When barium ruthenium niobium oxide (Ba₂RuNbO₆) (P4/mmm, tetragonal) (+3% uniaxial strain along [110]) is calculated with LAK, the density of states within about 0.2 eV of the Fermi level is 0.209 states/eV per atom, the spin polarisation near the Fermi level is -82.06 % and the largest spin moment on one atom is 0.836 μB.
When Co₃GeSi₂Ti₃ (P6̄, hexagonal) is calculated with rVV10, the density of states within about 0.2 eV of the Fermi level is 0.841 states/eV per atom.
When Nb2CIn MAX phase (P63/mmc) is calculated with WC, the density of states within about 0.2 eV of the Fermi level is 0.458 states/eV per atom.
When GeSe₆SrTe (P312, trigonal) is calculated with r²SCAN (remark: doubtful), the density of states within about 0.2 eV of the Fermi level is 0.231 states/eV per atom.
We ran PBEsol on the Ni-Cu-Sn compound NiCu₂Sn (Pmmn, orthorhombic) (on the lattice of AgCu2Sn) and found that its density of states within about 0.2 eV of the Fermi level is 0.523 states/eV per atom.
We ran PBE on Na4PtO4 (I4/m) and found that its density of states within about 0.2 eV of the Fermi level is 1.057 states/eV per atom.
When lead molybdenum oxide (PbMoO₃) (Pm3̄m, cubic) (at 20 GPa) is calculated with PBE, the density of states within about 0.2 eV of the Fermi level is 0.370 states/eV per atom.
We ran LAK on A15 trimolybdenum silicide (Pm3̄n, cubic) and found that its density of states within about 0.2 eV of the Fermi level is 0.447 states/eV per atom.
We ran PBEsol on LuRuB (P-62m) (-2% biaxial strain in the (0001) plane) (remark: doubtful) and found that its density of states within about 0.2 eV of the Fermi level is 0.667 states/eV per atom and its energy relative to the unstrained cell is 9.569 meV/atom.
When zirconium nitride (Zr₃N₂) (R3̄c, rhombohedral) is calculated with RPBE, the density of states within about 0.2 eV of the Fermi level is 0.419 states/eV per atom.
We ran optB88-vdW on MoS₃SeTa (P3m1, trigonal) (-0.5% biaxial strain in the (0001) plane) and found that its density of states within about 0.2 eV of the Fermi level is 0.437 states/eV per atom.
When dihafnium nitride (P4₂/mnm, tetragonal) (+2% biaxial strain in the (001) plane, other dimensions held) is calculated with PBE, the density of states within about 0.2 eV of the Fermi level is 0.418 states/eV per atom.
When CGe₂NbPb₂ (P3m1, trigonal) is calculated with PBE, the density of states within about 0.2 eV of the Fermi level is 0.522 states/eV per atom.
We ran PBE on potassium iron cobalt selenide (K₂FeCoSe₄) (C2, monoclinic) (+2.4% biaxial strain in the (001) plane, other dimensions held) and found that its density of states within about 0.2 eV of the Fermi level is 0.495 states/eV per atom, its spin polarisation near the Fermi level is 83.38 %, its largest spin moment on one atom is 2.804 μB, its energy relative to the unstrained cell is 2.952 meV/atom and its mean in-plane stress, positive in tension is 0.727 GPa.
We ran WC on ordered PtGe₀.₂₅Si₀.₇₅ (Pm, monoclinic) (-0.8% uniaxial strain along [010]) and found that its density of states within about 0.2 eV of the Fermi level is 0.247 states/eV per atom.
When Co5Ni2Cu (P3m1) is calculated with LDA (VWN), the density of states within about 0.2 eV of the Fermi level is 0.971 states/eV per atom, the spin polarisation near the Fermi level is -64.81 % and the largest spin moment on one atom is 1.673 μB.
When LiNi3Cu3Sn (Amm2) (-1.6% biaxial strain in the (100) plane) is calculated with LDA, the density of states within about 0.2 eV of the Fermi level is 0.451 states/eV per atom, the energy relative to the unstrained cell is 5.748 meV/atom and the mean in-plane stress, positive in tension is -5.265 GPa.
When CGaGeV (P3m1, trigonal) is calculated with PBE, the density of states within about 0.2 eV of the Fermi level is 0.595 states/eV per atom, the spin polarisation near the Fermi level is -17.57 % and the largest spin moment on one atom is 1.423 μB.
We ran LDA on ZrNb3N4 (R-3m) (at 2 GPa) (remark: doubtful) and found that its density of states within about 0.2 eV of the Fermi level is 0.455 states/eV per atom.
We ran LDA on hafnium nickel germanide (HfNiGe₂) (Pmc2₁, orthorhombic) (+1.5% biaxial strain in the (001) plane, other dimensions held) and found that its density of states within about 0.2 eV of the Fermi level is 0.581 states/eV per atom.
We ran PBEsol on Ag3In2Sn (P4/mmm) (+0.75% uniaxial strain along [100]) and found that its density of states within about 0.2 eV of the Fermi level is 0.378 states/eV per atom, its energy relative to the unstrained cell is 0.066 meV/atom and its uniaxial stress, positive in tension is 0.345 GPa.
We ran PBE on the Ti-Ag-In compound Ti₂AgIn (P4mm, tetragonal) and found that its density of states within about 0.2 eV of the Fermi level is 0.983 states/eV per atom and its mean Fermi velocity is 2.592 10⁵ m/s.
When the Co-Ni-Al compound CoNiAl₂ (P4/mmm, tetragonal) is calculated with PBEsol, the density of states within about 0.2 eV of the Fermi level is 0.616 states/eV per atom, the mean Fermi velocity is 4.045 10⁵ m/s, the spin polarisation near the Fermi level is -1.78 % and the largest spin moment on one atom is 0.340 μB.
We ran WC on A15 AuTa₃ (Pm3̄n, cubic) and found that its density of states within about 0.2 eV of the Fermi level is 1.389 states/eV per atom.